Calculated properties

Task: estimate the PBEsol on HSE06 geometries result for a nearest-neighbor Al_Si–F_i pair in alpha-quartz SiO2 (P3221, no. 154) (q = -1, S = 1/2, approximately C1 symmetry).
Answer: total spin population on the Al atoms 0.00 electrons, total spin population on the F atoms 0.28 electrons, total spin population on the O atoms 0.73 electrons and total spin population on the Si atoms -0.01 electrons

Task: estimate the optB88-vdW//r2SCAN+rVV10 result for MoCl5 adsorbed on a full inhibitor layer of 1-hexyne (bound by BuCCH → C6H9* + ½ H2; 5.9 per nm²), less one molecule per cell, on Mo(110) (clean surface) (in-plane cell area 1.54 nm²) (remark: not checked against measurements; it binds more strongly between the inhibitors; the adsorbed precursor is ionized, so this holds only at about one per cell).
Answer: molecular adsorption energy, E(surface + molecule) − E(surface) − E(molecule) -1.35 eV

Q: What does scalar-relativistic CCSD(T) give for an isolated pair of neutral Mn atoms (lowest electronic state found, relative to the separate atoms) (remark: not checked against measurements)?
A: The interatomic potential at 0.25 Å is 6958.0 eV, the interatomic potential at 0.3 Å is 4452.0 eV, the interatomic potential at 0.35 Å is 3005.1 eV, the interatomic potential at 0.4 Å is 2125.7 eV, the interatomic potential at 0.45 Å is 1540.6 eV and the interatomic potential at 0.5 Å is 1076.6 eV.

Task: estimate the HSE06 (relaxed in HSE06) result for F_i defect in amorphous In-Ga-Zn oxide, cation ratio In:Ga:Zn = 2:1:1 (site occupied as fluoride at defect charge -1, F shared by two In cations 2.11 and 2.30 Å away, electron chemical potential at the CBM, ½F2 reference state) (remark: a learned potential made the glass; not checked against measurements; one site in one model; includes a lasting rearrangement of the glass).
Answer: formation energy of the defect in the -1 charge state -3.03 eV

Task: estimate the transition-state theory on ωB97M-V//r2SCAN+rVV10 result for H2 adsorbed on a full inhibitor layer of butanethiol (bound by BuSH + OH* → C4H9S* + H2O; 3.3 per nm²) on amorphous HfO2 surface with an OH density of 6.7 nm⁻² (in-plane cell area 1.19 nm²) (remark: r2SCAN+rVV10 missed its lab check on layers' densities and losses; one patch of a glass that a learned potential made).
Answer: log10 of the rate coefficient for molecular desorption in s⁻¹ at 350 °C 13.0 and log10 of the rate coefficient for molecular desorption in s⁻¹ at 450 °C 13.0

Task: estimate the HSE06-D3(BJ)//r2SCAN+rVV10 result for the reaction H* + H* → H2(g) (recombinative desorption) at neighbouring atoms of two dimers in one row (Si-H and Si-H) on H-covered Si(001)-2×1, with one Sn atom as the first atom's partner in its dimer (2.36 nm² cell) (remark: r2SCAN+rVV10 missed its lab check on barriers).
Answer: activation energy barrier (Ea) 2.33 eV, energy barrier of the reverse surface reaction, from adsorbed products 0.06 eV and overall kinetic barrier for reaction and desorption (largest cumulative climb between any state and a later one) 2.34 eV

Q: What does LAK on r2SCAN geometries give for an O atom (bonded to 1 In and 2 Ga; 2.71 Å from the defect) at interstitial H (charge -1; as H on metal; nearest metals Zn at 1.8 Å, In at 1.8 Å, Ga at 2.5 Å, Ga at 3.1 Å and In at 3.2 Å) in a-In–Ga–Zn–O with cation ratio In:Ga:Zn = 2:2:1 (remark: such values missed their lab check; a learned potential made the glass; usually not the lowest form at this charge)?
A: The ¹⁷O QCC (C_Q) is 5.17 MHz.

Q: What does r2SCAN+rVV10//rev-vdW-DF2 give for BCl adsorbed on Ru(0001) precovered with 23.6 B per nm² (1.02 nm² cell) (remark: the same calculation in rev-vdW-DF2 missed its lab check on clean surfaces; the surface itself rearranges; the layer has a lower arrangement that the search missed; the search may have missed a lower arrangement of the layer)?
A: The ΔE_form with BH3, HCl and H2 gases as the energy reference is -2.64 eV and the shift in adsorption energy vs. the clean surface (positive if weaker) is 0.06 eV.

Q: What does RPBE on rescaled r2SCAN geometries give for boron trapped by the nickel vacancy in Ni3Si (Pm-3m, no. 221) (B coordination: 8 Ni + 4 Si, incl. E_f(V_Ni) vs. elemental Ni, B source: B2H6, H2 released) (remark: not checked against measurements)?
A: The heat of solution without zero-point correction is 1.19 eV and the impurity solution energy after r2SCAN zero-point correction is 0.81 eV.

Task: estimate the ωB97X-D3(BJ) result for gaseous AlCl3(PMe3) (name: trichloro(trimethylphosphine)aluminium).
Answer: ZPE correction 3.282 eV

Q: What does r2SCAN with semicore states give for a Ga atom (bonded to 4 O at 1.84 to 1.87 Å) in a-In–Ga–Zn–O with cation ratio In:Ga:Zn = 1:3:2 (pristine structure from quench run 7) (remark: such values missed their lab check; a learned potential made the glass)?
A: The ⁷¹Ga quadrupolar coupling constant C_Q is -8.8 MHz.

Task: estimate the DD-r2SCAN result for Ag_i in 4H-SiC (P63mc, no. 186) (total magnetization (μB): 1 for q = 0, 0 for q = -1, metastable minimum for q = 0) (remark: one charge is never the lowest (negative U); such values missed their lab check).
Answer: emission linewidth at 0 K for electron capture by the 0 charge state 0.38 eV and emission FWHM at 0 K for hole capture in charge state -1 0.42 eV

Q: What does r2SCAN give for an O atom (bonded to 1 In and 2 Zn; 3.21 Å from the defect) at an O vacancy (charge 0; the missing O was bonded to 3 In; nearest metals In at 1.9 Å, In at 2.0 Å, In at 3.0 Å, Zn at 3.3 Å and In at 3.6 Å) in low-density non-crystalline InGaZnO4 (mass density 4.75 g/cm³) (remark: such values missed their lab check; a learned potential made the glass)?
A: The ¹⁷O QCC (C_Q) is 5.96 MHz and the electric-field-gradient (EFG) asymmetry η is 0.20.

Q: What does harmonic transition-state theory on rev-vdW-DF2 give for Ti(CH3)(NH3)Cl3* → Ti(NH3)Cl3* + CH3* on N/Ti-terminated TiN(100) (remark: this method missed its lab check on barriers)?
A: The log10 k_fwd (s⁻¹) at 200 °C is -0.7, the log10 k_fwd (s⁻¹) at 300 °C is 1.7, the log10 k_fwd (s⁻¹) at 400 °C is 3.4 and the log10 of the backward rate constant in site⁻¹ s⁻¹ at 300 °C and unit coverages is 6.6.

Q: What does r2SCAN give for an H atom (no metal; nearest O at 2.42 and 2.93 Å; H at 0.748 Å) at an O vacancy holding two H (charge +1; as H2; the missing O was bonded to 1 In, 1 Ga and 1 Zn; nearest metals Ga at 2.0 Å, Zn at 2.0 Å, In at 2.9 Å, Ga at 3.1 Å and Ga at 3.2 Å) in amorphous In-Ga-Zn oxide (In:Ga:Zn = 1:2:1) (remark: not checked against measurements; a learned potential made the glass; this form is never the stable one in HSE06)?
A: The ¹H Fermi contact hyperfine coupling is 4.6 MHz, the principal value of A(¹H) with the smallest magnitude is -1.3 MHz, the A_mid(¹H) (hyperfine principal value of intermediate magnitude) is 1.7 MHz and the A_max(¹H) (hyperfine principal value of largest magnitude) is 13.4 MHz.

Task: estimate the RPBE result for an ordered substitutional alloy with C occupying 1/8 of the Al sites in AlN (P63mc, no. 186) (B4 parent lattice, cell formula Al7CN8, cell symmetry P3m1, total charge 0, shear plane (10-10), shear direction [-12-10], all other stresses zero) (remark: not checked against measurements; earlier instabilities weren't tested).
Answer: ideal shear strength τ_max (first peak of true stress vs. strain) 16.5 GPa, engineering shear strain at peak shear stress 21 % and Δτ_ideal/τ_ideal(pure host) -8.4 %